Simulation summary

1. TiWO5 (space group Pmm2), -1.6% uniaxial strain along [010]: GGA-PBE energy relative to the unstrained cell 2.385 meV/atom, uniaxial stress, positive in tension -3.293 GPa
2. SiGe (space group P3m1), +1.2% uniaxial strain along [11-20]: GFN1-xTB (tight binding) energy relative to the unstrained cell 1.098 meV/atom, uniaxial stress, positive in tension 1.256 GPa
3. MgCd3S4 (space group Amm2), -4.5% uniaxial strain along [001]: DFT-LDA energy relative to the unstrained cell 3.719 meV/atom, uniaxial stress, positive in tension -1.032 GPa
4. Mo4GaSe8 (space group F-43m), -1.2% biaxial strain in the (110) plane: MACE-MPA-0 (machine-learned potential) energy relative to the unstrained cell 2.579 meV/atom, mean in-plane stress, positive in tension -1.667 GPa
5. zinc metavanadate (ZnV₂O₆) (space group No. 12), biaxial ε∥ = +1.6%, (100) plane: GGA-PBE (remark: doubtful: this method may have relaxed the cell to another structure than the given one) energy relative to the unstrained cell 3.797 meV/atom, mean in-plane stress, positive in tension 3.020 GPa
6. Ti₄CN₃ (space group No. 166), biaxial ε∥ = -4.5%, (0001) plane: GFN1-xTB (tight binding) energy relative to the unstrained cell 54.52 meV/atom, mean in-plane stress, positive in tension -22.38 GPa
7. HfTaN₂ (space group No. 38), +2% uniaxial deformation along [001]: PET-OMat-S (machine-learned potential) energy relative to the unstrained cell 5.947 meV/atom, uniaxial stress, positive in tension 8.514 GPa
8. Cd4SSe2Te (space group Pm), -2% biaxial strain in the (001) plane: Stillinger-Weber (force field) energy relative to the unstrained cell 7.355 meV/atom, mean in-plane stress, positive in tension -2.126 GPa
9. Ge2Ga2Te5 (space group R3m), -0.75% biaxial strain in the (0001) plane: DFT-LDA energy relative to the unstrained cell 0.939 meV/atom, mean in-plane stress, positive in tension -0.753 GPa
10. ordered Ta₀.₅Nb₀.₅N (space group No. 12), biaxial ε∥ = +1.5%, (001) plane: MACE-MPA-0 (machine-learned potential) energy relative to the unstrained cell 9.200 meV/atom, mean in-plane stress, positive in tension 8.906 GPa
11. HfZrO4 (space group P-4m2), +3% uniaxial strain along [110], other dimensions held: GGA-PBEsol energy relative to the unstrained cell 13.86 meV/atom, uniaxial stress, positive in tension 13.73 GPa
12. BaGaGeH (space group No. 156), biaxial ε∥ = +1.5%, (11-20) plane: r²SCAN energy relative to the unstrained cell 2.861 meV/atom, mean in-plane stress, positive in tension 1.544 GPa
13. B20 cobalt monosilicide, biaxial ε∥ = -0.5%, (001) plane: PET-OMAD-S (machine-learned potential) energy relative to the unstrained cell 0.698 meV/atom, mean in-plane stress, positive in tension -2.129 GPa
14. bronze-phase titanium dioxide, ε_biax = +3% in the (001) plane, all other strains zero: GFN1-xTB (tight binding) energy relative to the unstrained cell 18.47 meV/atom, mean in-plane stress, positive in tension 8.447 GPa
15. AuIn₄ (space group No. 68), biaxial ε∥ = -1%, (010) plane: r²SCAN (remark: doubtful) energy relative to the unstrained cell 0.922 meV/atom
16. ordered ZnS₀.₅Se₀.₅ (space group No. 115), biaxial ε∥ = +3%, (100) plane: PET-MAD-S 1.6 (machine-learned potential) energy relative to the unstrained cell 15.01 meV/atom, mean in-plane stress, positive in tension 3.693 GPa